DFT results

zinc blende GaAs (space group F-43m, #216), interstitial As, net spin 0 μB at charge +1 and 1 μB at charge 0, in a metastable form at charge +1 by hybrid DFT (HSE06) → mass-weighted displacement ΔQ between the charge states (+1/0) 3.18 amu^½ Å, largest displacement of an atom between the charge states (+1/0) 0.16 Å
β-Ga2O3 (space group C2/m), Ca on Ga's site next to a vacancy of O, on the Ga site with 4 O neighbours at a mean 1.84 Å and the O site with 3 Ga neighbours at a mean 1.91 Å, net spin 2 μB at charge +3 and 1 μB at charge +2 by hybrid DFT (HSE06) → mass-weighted displacement ΔQ between the charge states (+3/+2) 2.74 amu^½ Å, largest displacement of an atom between the charge states (+3/+2) 0.21 Å
Ga on Hf's site near the interface of amorphous HfO2 on amorphous In3GaZn2O8, 2.0 Å into the amorphous HfO2 from interface 2, at a site bonded to 7 O by hybrid DFT (HSE06) (remark: one site in one model; involves a charge at which the stack's own anions bond to each other; this method missed its lab check; includes rebonding) → mass-weighted displacement ΔQ between the charge states (+1/-1) 15.1 amu^½ Å
α-quartz SiO2, C–As defect pair (C(O)–As(Si)), net spin 2 μB at charge +3 and 1 μB at charge +2, in a metastable form at charge +2 by HISS (remark: it has rearranged away from the named sites; one charge is never the lowest (negative U); the same atoms are lower as another defect; the spin is unsure; the pair isn't bound at some charges; an unsure charge correction) → mass-weighted displacement ΔQ between the charge states (+3/+2) 4.15 amu^½ Å, largest displacement of an atom between the charge states (+3/+2) 0.41 Å
As vacancy close to the interface between Al2O3 and the As-terminated In0.5Ga0.5As(001) surface, 6.8 Å into the In0.5Ga0.5As from interface 1, the upper As-terminated (001) face of In0.5Ga0.5As against Al2O3, at a site bonded to 2 Ga + 2 In by hybrid DFT (HSE06) (remark: one site in one model; one charge is only metastable; the defect moves or rebonds away from this site; not converged with the cell's size; this method missed its lab check; includes rebonding) → mass-weighted displacement ΔQ between the charge states (-1/-3) 23.7 amu^½ Å
sapphire (Al2O3), Si-on-Al substitution, net spin 0 μB at charge -1 and 1 μB at charge -2 by DFT (r2SCAN) (remark: it has rearranged away from the named sites) → mass-weighted displacement ΔQ between the charge states (-1/-2) 3.35 amu^½ Å, largest displacement of an atom between the charge states (-1/-2) 0.39 Å
4H-SiC, vanadium-on-Si substitution neighboring a Ga-on-Si substitution, on the hexagonal site of Si and the quasi-cubic site of Si, net spin 0 μB at charge 0 and 1 μB at charge -1 by HISS → mass-weighted displacement ΔQ between the charge states (0/-1) 0.65 amu^½ Å, largest displacement of an atom between the charge states (0/-1) 0.07 Å
diamond cubic Si, O–Al defect pair (O(i)–Al(Si)), net spin 1 μB at charge 0 and 0 μB at charge -1 by DD-r2SCAN (remark: one charge is never the lowest (negative U)) → mass-weighted displacement ΔQ between the charge states (0/-1) 1.47 amu^½ Å, largest displacement of an atom between the charge states (0/-1) 0.14 Å
cassiterite (SnO2), N-on-O substitution, net spin 2 μB at charge +1 and 1 μB at charge 0 by HISS (remark: one charge is never the lowest (negative U)) → mass-weighted displacement ΔQ between the charge states (+1/0) 3.39 amu^½ Å, largest displacement of an atom between the charge states (+1/0) 0.22 Å
bromellite (BeO), B-on-Be substitution, net spin 1 μB at charge -2 and 0 μB at charge -3, in a metastable form at charge -3 by DFT (r2SCAN) (remark: it has rearranged away from the named sites; one charge is never the lowest (negative U)) → mass-weighted displacement ΔQ between the charge states (-2/-3) 2.24 amu^½ Å, largest displacement of an atom between the charge states (-2/-3) 0.28 Å
hexagonal La2O3, Ti-on-La substitution, net spin 1 μB at charge +2 and 0 μB at charge +1 by HISS → mass-weighted displacement ΔQ between the charge states (+2/+1) 3.54 amu^½ Å, largest displacement of an atom between the charge states (+2/+1) 0.21 Å
h-BN (space group P63/mmc), vacancy of N, net spin 0 μB at charge +1 and 1 μB at charge 0 by DD-r2SCAN → mass-weighted displacement ΔQ between the charge states (+1/0) 1.93 amu^½ Å, largest displacement of an atom between the charge states (+1/0) 0.32 Å
Si2N2O (space group Cmc21, #36), P-on-Si substitution, net spin 0 μB at charge +1 and 1 μB at charge 0 by DD-r2SCAN (remark: one charge is never the lowest (negative U)) → mass-weighted displacement ΔQ between the charge states (+1/0) 3.01 amu^½ Å, largest displacement of an atom between the charge states (+1/0) 0.49 Å
MgO (space group Fm-3m, #225), Ti-on-Mg substitution, net spin 0 μB at charge +2 and 1 μB at charge +1 by HISS → mass-weighted displacement ΔQ between the charge states (+2/+1) 1.17 amu^½ Å, largest displacement of an atom between the charge states (+2/+1) 0.12 Å
cubic Y2O3, Sc-on-Y substitution, on the Y site with 6 O neighbours at a mean 2.28 Å, net spin 0 μB at charge 0 and 1 μB at charge -1 by hybrid DFT (HSE06) → mass-weighted displacement ΔQ between the charge states (0/-1) 2.82 amu^½ Å, largest displacement of an atom between the charge states (0/-1) 0.13 Å
zincite (ZnO), C-on-O substitution, net spin 2 μB at charge 0 and 1 μB at charge -1 by DD-r2SCAN → mass-weighted displacement ΔQ between the charge states (0/-1) 2.85 amu^½ Å, largest displacement of an atom between the charge states (0/-1) 0.14 Å
C (space group Fd-3m, #227), substitutional Na, net spin 2 μB at charge -1 and 1 μB at charge -2 by DD-r2SCAN (remark: the spin is unsure) → mass-weighted displacement ΔQ between the charge states (-1/-2) 0.94 amu^½ Å, largest displacement of an atom between the charge states (-1/-2) 0.16 Å
ZrSiO4 (space group I41/amd, #141), Zr vacancy, net spin 1 μB at charge -3 and 0 μB at charge -4 by HISS (remark: one charge is never the lowest (negative U)) → mass-weighted displacement ΔQ between the charge states (-3/-4) 2.20 amu^½ Å, largest displacement of an atom between the charge states (-3/-4) 0.20 Å
interstitial H near the a-HfO2/a-Al2O3 interface, 1.1 Å into the amorphous Al2O3 from interface 1, bonded to 1 O at charge +1, bonded to 1 Al + 1 Hf at charge -1 by hybrid DFT (HSE06) (remark: one site in one model; one charge is only metastable; its depth differs with its charge; this method missed its lab check; includes rebonding) → mass-weighted displacement ΔQ between the charge states (+1/0) 18.0 amu^½ Å
monoclinic ZrO2, As-on-O substitution, on the O site with 3 Zr neighbours at a mean 2.09 Å, net spin 0 μB at charge +7 and 1 μB at charge +6 by DFT (r2SCAN) (remark: it has rearranged away from the named sites; one charge is never the lowest (negative U); an unsure charge correction) → mass-weighted displacement ΔQ between the charge states (+7/+6) 5.58 amu^½ Å, largest displacement of an atom between the charge states (+7/+6) 0.59 Å
interstitial oxygen near the interface of SiO2 with Si0.75Ge0.25(001) pseudomorphically strained to Si, 0.8 Å into the Si0.75Ge0.25 from interface 2, bonded to 2 Si at charge 0, bonded to 2 Si at charge -2 by hybrid DFT (HSE06) (remark: one site in one model; one charge is only metastable; its rebonding leaves an atom further out short of a bond; this method missed its lab check; includes rebonding) → mass-weighted displacement ΔQ between the charge states (0/-1) 13.4 amu^½ Å
cubic Sc2O3 (space group Ia-3), vacancy of Sc, on the Sc site with 6 O neighbours at a mean 2.12 Å, net spin 1 μB at charge 0 and 0 μB at charge -1 by DFT (r2SCAN) (remark: one charge is never the lowest (negative U)) → mass-weighted displacement ΔQ between the charge states (0/-1) 2.10 amu^½ Å, largest displacement of an atom between the charge states (0/-1) 0.12 Å
zinc blende CdTe (space group F-43m, #216), Cr-on-Cd substitution, net spin 3 μB at charge +1 and 4 μB at charge 0 by hybrid DFT (HSE06) → mass-weighted displacement ΔQ between the charge states (+1/0) 4.48 amu^½ Å, largest displacement of an atom between the charge states (+1/0) 0.17 Å
HfZrO4 (space group Pc, #7), H–Mg defect pair (H(i)–Mg(Hf)), net spin 1 μB at charge 0 and 0 μB at charge -1, in a metastable form at charge 0 by hybrid DFT (HSE06) (remark: one charge is never the lowest (negative U)) → mass-weighted displacement ΔQ between the charge states (0/-1) 3.97 amu^½ Å, largest displacement of an atom between the charge states (0/-1) 0.59 Å
2H-MoS2, N-on-S substitution, net spin 1 μB at charge 0 and 0 μB at charge -1 by DD-r2SCAN → mass-weighted displacement ΔQ between the charge states (0/-1) 0.45 amu^½ Å, largest displacement of an atom between the charge states (0/-1) 0.03 Å
wurtzite AlN (space group P63mc), Zn on Al's site next to a vacancy of Al, net spin 2 μB at charge -2 and 1 μB at charge -3, in a metastable form at charge -3 by HISS (remark: the pair isn't bound at some charges) → mass-weighted displacement ΔQ between the charge states (-2/-3) 1.16 amu^½ Å, largest displacement of an atom between the charge states (-2/-3) 0.13 Å
Cu2O (space group Pn-3m, #224), interstitial H, net spin 1 μB at charge 0 and 0 μB at charge -1, in a metastable form at charge 0 by DFT (r2SCAN) → mass-weighted displacement ΔQ between the charge states (0/-1) 7.43 amu^½ Å, largest displacement of an atom between the charge states (0/-1) 0.91 Å
InGaZnO4 (space group P2/m), N on O's site next to Zn on Ga's site, with its cations ordered, on the O site with 2 Ga + 2 Zn neighbours at a mean 1.99 Å, net spin 2 μB at charge 0 and 1 μB at charge -1, in a metastable form at charge -1 by DD-r2SCAN (remark: one charge is never the lowest (negative U); the pair isn't bound at some charges) → mass-weighted displacement ΔQ between the charge states (0/-1) 2.30 amu^½ Å, largest displacement of an atom between the charge states (0/-1) 0.13 Å
Si_Al defect near the interface between amorphous Al2O3 and the amorphous SiO2 beneath it, 1.0 Å into the amorphous Al2O3 from interface 2, at a site bonded to 4 O by hybrid DFT (HSE06) (remark: one site in one model; one charge is only metastable; the glass itself may hold the carrier; this method missed its lab check; includes rebonding) → mass-weighted displacement ΔQ between the charge states (+1/-1) 12.1 amu^½ Å
β-Si3N4, vacancy–C defect pair (V(N)–C(Si)), on the N site with 3 Si neighbours at a mean 1.73 Å, net spin 0 μB at charge +1 and 1 μB at charge 0 by hybrid DFT (HSE06) → mass-weighted displacement ΔQ between the charge states (+1/0) 1.09 amu^½ Å, largest displacement of an atom between the charge states (+1/0) 0.22 Å
zinc blende SiGe, vacancy–B defect pair (V(Si)–B(Si)), an ordered alloy, net spin 2 μB at charge -1 and 1 μB at charge -2 by hybrid DFT (HSE06) (remark: the spin is unsure; the pair isn't bound at some charges) → mass-weighted displacement ΔQ between the charge states (-1/-2) 3.80 amu^½ Å, largest displacement of an atom between the charge states (-1/-2) 0.22 Å
wurtzite GaN (space group P63mc), Sc on Ga's site next to interstitial F, net spin 1 μB at charge 0 and 0 μB at charge -1 by hybrid DFT (HSE06) (remark: one charge is never the lowest (negative U)) → mass-weighted displacement ΔQ between the charge states (0/-1) 5.39 amu^½ Å, largest displacement of an atom between the charge states (0/-1) 0.60 Å